{"compound": "a-SiO2", "system": "reaction Si-O + H2 → Si-H + H-O of one molecule with one Si-O bond, attack on the Si of an SiO4 unit at one 1.65 Å bond chosen for a low saddle point, leaving O shared by 2 Si with a bridging angle of 157°", "method": "PBE0-D3(BJ) on r2SCAN+rVV10 geometries", "remark": "not checked against measurements; a learned potential made the glass", "pre-reactive complex energy relative to the separated reactants (free molecule and empty glass) [eV]": 0.07}
{"compound": "amorphous Si3N4", "system": "reaction Si-N + H2 → Si-H + H-N of one molecule with one Si-N bond, at one 1.74 Å bond picked as typical, with the attacked Si bonded to 4 N, and the leaving N to 3 Si at angles of 93° and 145° to the bond, at the transition state", "method": "r2SCAN+rVV10", "remark": "a learned potential made the glass; other bonds change too; the attacked bond doesn't fully break", "imaginary vibrational frequency with the remaining glass atoms frozen [1/cm]": 1316, "Si(attacked)–N(leaving) distance [Å]": 1.85, "distance between the attacked Si and the attacking H of the molecule [Å]": 1.64, "distance of the transferred hydrogen from the incoming molecule's attacking hydrogen [Å]": 1.10, "interatomic distance between the departing N and the migrating H [Å]": 1.27}
{"compound": "epsilon-NiIn", "space_group": "P6/mmm", "system": "(10-11) top surface, current along [-12-10], single crystal with fully diffuse surfaces", "method": "r2SCAN + a Boltzmann size-effect model", "remark": "not checked against measurements; its bulk resistivity comes from a calculation that missed its lab check", "electrical resistivity as a 5 nm thin film at 295 K [μΩ-cm]": 69.1, "electrical resistivity as a 10 nm thin film at 295 K [μΩ-cm]": 48.3, "electrical resistivity as a 20 nm thin film at 295 K [μΩ-cm]": 36.2}
{"compound": "Si3Ge:Sb (P-4m2, 4.17% of Si sites, [Sb] = 1.5×10²¹ cm⁻³)", "system": "ordered alloy, periodic array of neutral dopants, site beside 2 Si and 2 Ge, at the undoped r2SCAN lattice, site symmetry mm2, no spin-orbit coupling", "method": "LAK on r2SCAN geometries", "remark": "not checked against measurements; another form is close in energy, and other methods may prefer it", "energy of the conduction valley at 0.33 of the way from Γ to Z relative to the band edge (undoped host) [eV]": 0.156, "change on doping in the energy of the conduction valley at 0.33 of the way from Γ to Z relative to the band edge [eV]": -0.013}
{"compound": "Pb2ZrTiO6", "space_group": "R3m", "system": "Mo on Ti's site", "method": "r2SCAN with HSE06 band edges", "remark": "such peaks were too low in GaN", "photoluminescence peak energy for radiative recombination of a valence-band hole with the defect in charge state +1 [eV]": 1.45}
{"compound": "gaseous Zn(SH)2", "system": "name: bis(sulfanyl)zinc", "method": "ωB97M-V//ωB97X-D3(BJ)", "S 3p character of the vertically ionized orbital [%]": 97, "RMS radius of the vertically ionized orbital [Å]": 1.4}
{"compound": "polar o-phase ZrO2:Ge (12.5% of cations) with the Ge atoms clustered on neighbouring sites", "system": "uniform switching with interconversion of polar and spacer layers, Zr28Ge4O64 supercell, no external stress", "method": "DFT (PBEsol)", "remark": "the same calculation in r2SCAN+rVV10 missed its lab check; real films switch at far lower fields", "Ec (intrinsic, max. path slope, forward) [MV/cm]": 5.9, "intrinsic coercive field from the maximum slope of the switching path, backward [MV/cm]": 3.3}
{"compound": "AlN", "space_group": "P63mc, hexagonal", "system": "WZ structure, constant hydrostatic P = 4 GPa, tension ∥ [0001], other σij relaxed, σ and ε referenced to the hydrostatic state at P", "method": "r2SCAN meta-GGA", "lowest vibrational frequency of a small supercell strained 15% in tension (rigid translations removed, imaginary shown as negative) [THz]": 4.72}
{"compound": "a-Al2SiO5", "system": "reaction Al-O + H2O → Al-OH + H-O of one molecule with one Al-O bond, local geometry of one site picked for low-energy transition and final states: 1.7 Å bond from the attacked Al (4 O ligands) to the leaving O (bound to 2 Al, 126° apart)", "method": "r2SCAN on r2SCAN+rVV10 geometries", "remark": "barely checked against measurements; a learned potential made the glass; other bonds change too; probably about 0.2 eV too low, to judge by coupled cluster on molecules; the search is unsure in glasses with a metal; includes the molecule's move from another atom, where it may react more easily; next to no barrier is left with zero-point energy; the attacked bond doesn't fully break", "activation energy relative to the molecule's lowest-energy state next to the bond [eV]": 0.07}
{"compound": "gas-phase dissociation AsH2(OEt)⁻ → AsH2⁻ + OEt", "method": "ωB97M-V//ωB97X-D3(BJ)", "remark": "not checked against measurements; a structure keeps a stray imaginary mode; the ion is at best metastable", "D(0 K) [eV]": 1.20}
{"compound": "freestanding (111)-oriented HfO2 thin film 5 cation layers thick, cut from the ferroelectric orthorhombic Pca2_1 phase", "system": "polar axis [001], F-substituted surfaces, 2 O per 45 Å² on each face exchanged for 2 F apiece", "method": "r2SCAN+rVV10", "remark": "not checked against measurements; it may have no barrier to the lower form; only metastable", "vertical distance from cation layer 1 to cation layer 2, counted from the surface with positive bound charge [Å]": 3.077, "vertical distance from cation layer 2 to cation layer 3, counted from the surface with positive bound charge [Å]": 2.955, "vertical distance from cation layer 3 to cation layer 4, counted from the surface with positive bound charge [Å]": 2.966, "vertical distance from cation layer 4 to cation layer 5, counted from the surface with positive bound charge [Å]": 2.975}
{"compound": "the gas-phase oxidative addition Ir(acac)(CO)2 + Si2H6 → Ir(SiH3)2(acac)(CO)2", "system": "acac: acetylacetonate", "method": "ωB97X-D3(BJ)", "q(Ir) (Hirshfeld, product) [e]": 0.10}
{"compound": "the gas-phase dissociative electron attachment e⁻ + toluene → C7H7⁻ (SMILES Cc1[c]cccc1) + H", "method": "PBE0-D3(BJ)//ωB97X-D3(BJ)", "remark": "not checked against measurements", "minimum energy thermochemically required for the reaction at 0 K [eV]": 3.72}
{"compound": "the aqueous cleavage of the Si-O bond of Si(OH)2-O in the ring Si(OH)2O(SiH2O)3 (a cluster model of SiO2) by H3PO4", "system": "3 further explicit waters, etchant at 1 mol/L, associative path", "method": "ωB97M-V/SMD//B3LYP-D4", "remark": "this method missed its lab check; the change with temperature is unreliable", "Gibbs free energy barrier at 80 °C (largest rise from the reactants or any preceding minimum) [kJ mol⁻¹]": 85.5, "per-bond log10 TST rate (rate in s⁻¹) for 1 M etchant at T = 80 °C": 0.2, "Gibbs free energy barrier at 160 °C (largest rise from the reactants or any preceding minimum) [kJ mol⁻¹]": 104.3, "per-bond log10 TST rate (rate in s⁻¹) for 1 M etchant at T = 160 °C": 0.4}
{"compound": "Ruddlesden-Popper Sr3Ti2O7 with 4 Sr replaced by Ca per 2 formula units", "system": "lowest arrangement found, stress-free, space group Cmc21, the ideal Ruddlesden-Popper cell's axes a ≤ b, single domain at 0 K and fixed strain", "method": "DFT-LDA", "remark": "the same calculation in r2SCAN+rVV10 missed its lab check; the cell is polar, so this may be a frozen ferroelectric's response", "average static dielectric constant": 56.8, "static dielectric constant along a": 71.9, "total (electronic + ionic) dielectric constant along b": 71.9, "static relative permittivity along the c axis": 26.5}
{"compound": "bare W(110)", "system": "reaction [CH3S]* + HfCl4 → Cl* + [CH3S]HfCl3 at a full inhibitor layer of methanethiol (bound by MeSH → CH3S* + ½ H2; 8.1 per nm²), 1.48 nm² cell", "method": "r2SCAN+rVV10", "remark": "not checked against measurements; from a constrained structure, not a true saddle", "TS energy relative to separated reactants [eV]": 1.42, "activation barrier from the adsorbed state [eV]": 1.88}
{"compound": "single Ga atom on S-deficient freestanding monolayer 1T-PtS2, one S atom removed from the top surface", "method": "HSE06+rVV10 on r2SCAN+rVV10 geometries", "remark": "not checked against measurements; a trap on the path costs more to leave; from below, a trap on the path costs more to leave", "through-sheet diffusion barrier from above, starting at the landing site [eV]": 1.39, "activation energy for passing through the sheet from below, starting from the landing site [eV]": 1.08}
{"compound": "KBi2", "space_group": "Fd-3m, cubic", "system": "relaxed using the r2SCAN functional", "method": "LAK + Boltzmann transport with a constant mean free path", "remark": "not checked against measurements; without dispersion, so weakly bound layers or chains may lie too far apart", "relative resistivity change in a transverse magnetic field (orbital effect, averaged over three axes, B times mean free path of 100 T nm) [%]": 3.6, "relative resistivity change in a transverse magnetic field (orbital effect, averaged over three axes, B times mean free path of 1000 T nm) [%]": 82, "longitudinal orbital MR (three-axis average, field × mean free path = 100 T nm) [%]": 2.5, "longitudinal orbital MR (three-axis average, field × mean free path = 1000 T nm) [%]": 46}
{"compound": "reaction cyclo[CH2CH2CH2CH2CH]* → cyclo[CH2CH2CH2CHCH]* + H* on ZrSi2(021)", "method": "non-spin-polarized r2SCAN+rVV10//rev-vdW-DF2", "remark": "the same calculation in rev-vdW-DF2 missed its lab check; these minima needn't be the lowest", "Ea,fwd (from the adjacent pre-TS minimum) [eV]": 1.395, "reverse barrier from the local minimum just after the transition state [eV]": 0.414}
{"compound": "InNbS2", "space_group": "P-6m2, hexagonal", "system": "relaxed using the r2SCAN functional", "method": "PBEsol + Boltzmann transport with a constant relaxation time", "remark": "the same calculation in r2SCAN missed its lab check on Hall coefficients for a constant mean free path", "ordinary RH (B ∥ a, B → 0, 295 K) [×10⁻¹⁰ m³/C]": 2.84, "low-field ordinary RH (295 K, H ∥ c) [×10⁻¹⁰ m³/C]": 1.97, "orientationally averaged weak-field ordinary Hall coefficient at 295 K [×10⁻¹⁰ m³/C]": 2.55}
{"compound": "elementary step CH3OH* + * → CH2OH* + H* on TaSi2(10-12) with Si termination", "method": "r2SCAN+rVV10//rev-vdW-DF2", "remark": "the same calculation in rev-vdW-DF2 missed its lab check", "forward barrier Ea,fwd, referenced to the adsorbed reactant [eV]": 1.38, "energy of the activated complex relative to the reactant in the gas phase [eV]": 0.70}
{"compound": "4H-SiC", "system": "molybdenum interstitial, total magnetic moment 3 μB for q = +3 and 2 μB for q = +2", "method": "r2SCAN + one-dimensional multiphonon theory with HSE06 coupling", "remark": "the spin is unsure; the repulsion is overstated; such values missed their lab check badly, and real capture can be far faster", "hole trapping cross-section at room temperature, direct multiphonon mechanism, trap charge +2 before capture [cm²]": 2.2e-21}
{"compound": "L12 MgAg3", "space_group": "Pm-3m, cubic", "method": "r2SCAN meta-GGA", "remark": "not checked against measurements", "G/A (ballistic) across (001) [×10¹⁵ S/m²]": 0.835, "G/A (ballistic) across (110) [×10¹⁵ S/m²]": 0.899, "G/A (ballistic) across (111) [×10¹⁵ S/m²]": 0.879, "mean ballistic G/A, averaged over all planes [×10¹⁵ S/m²]": 0.872}
{"compound": "Ru in place of one Ir atom 2.3 Å below the Al/Ir-terminated IrAl(110) surface", "method": "rev-vdW-DF2", "Ru z-coordinate relative to the top atoms of the clean slab (positive towards vacuum) [Å]": -2.33, "Ru displacement from the ideal lattice site [Å]": 0.01, "d_min(Ru–Al) [Å]": 2.52, "d_min(Ru–Ir) [Å]": 2.98, "Bader net atomic charge Q(Ru) [e]": -1.55, "Δr_max (host atoms) [Å]": 0.06}
{"compound": "loss of one O atom from adsorbed CH3C(CH3)(O)N to the Cu(111) surface, leaving CH3C(CH3)N* and O*", "method": "rev-vdW-DF2", "remark": "this method missed its lab check", "forward barrier Ea,fwd, referenced to the adsorbed reactant [eV]": 0.19}
{"compound": "electron-induced heterolytic cleavage WHCl3 → WHCl2⁺ + Cl⁻ in the gas phase", "method": "r2SCAN-D4//ωB97X-D3(BJ)", "remark": "not checked against measurements", "minimum energy thermochemically required for the reaction at 0 K [eV]": 8.87}
{"compound": "the gas-phase dissociation n-C5H12⁺ → CH3CH2CHCH2CH3 + H⁺", "system": "parent molecule: pentane", "method": "ωB97M-V//ωB97X-D3(BJ)", "remark": "not checked against measurements", "D(0 K) [eV]": 7.60}
{"compound": "diamond cubic Si", "space_group": "Fd-3m", "system": "As on Si's site next to Zn on Si's site, in its lowest form at each charge", "method": "HSE06 hybrid DFT", "remark": "the spin is unsure", "E_f(strained) − E_f(unstrained) for q = +1 at EF = E_VBM, hydrostatic ΔV/V0 = -1.5% [meV]": 53, "E_f(strained) − E_f(unstrained) for q = +1 at EF = E_VBM, hydrostatic ΔV/V0 = +1.5% [meV]": -54}
{"compound": "pair of neutral Zr and Sb atoms in vacuum", "system": "putative electronic ground state", "method": "scalar-relativistic r2SCAN", "relative energy E_rel of the second-lowest vs. the lowest electronic configuration found at 2 Å [eV]": 0.15, "relative energy E_rel of the second-lowest vs. the lowest electronic configuration found at 2.2 Å [eV]": 0.28, "relative energy E_rel of the second-lowest vs. the lowest electronic configuration found at 2.4 Å [eV]": 0.17}
{"compound": "Al–I bond cleavage in Al(N(CH3)2)I* to give Al(N(CH3)2)* and I* on Al-terminated Al3Ta(110)", "method": "harmonic transition-state theory on rev-vdW-DF2", "remark": "this method missed its lab check on barriers", "log10 of the rate constant of the forward reaction in s⁻¹ at 200 °C": 5.1, "log10 of the rate constant of the forward reaction in s⁻¹ at 300 °C": 6.3, "log10 of the rate constant of the forward reaction in s⁻¹ at 400 °C": 7.2, "log10(k_rev/s⁻¹) at 300 °C, per site at unit coverages": 12.0}
{"compound": "amorphous In-Ga-Zn-O (In:Ga:Zn = 5:1:6)", "system": "In atom (neighbours O at 2.08, 2.11, 2.14, 2.17 and 2.20 Å; nearest metal Zn at 3.06 Å; 4.86 Å from the defect) at an O vacancy holding one H (charge 0; as H on metal; the missing O was bonded to 2 In and 2 Zn; nearest metals In at 2.0 Å, Zn at 2.0 Å, In at 2.2 Å, Zn at 2.7 Å and Ga at 3.6 Å)", "method": "LAK on r2SCAN geometries", "remark": "a learned potential made the glass; this form is never the stable one in HSE06", "s-orbital spin population in the atom's PAW sphere [electrons]": 0.001, "p contribution to the atom's net spin in its projector augmented-wave (PAW) sphere [electrons]": 0.001, "local d spin magnetization in the PAW sphere [electrons]": 0.000}
{"compound": "PH3 adsorbed on bare Ir(111)", "system": "coverage 0.98 per nm², intact", "method": "r2SCAN+rVV10", "remark": "at best metastable, as a reacted form is lower in r2SCAN+rVV10", "net Bader charge of the adsorbate [e]": 0.36, "work function change upon adsorption [eV]": -0.85}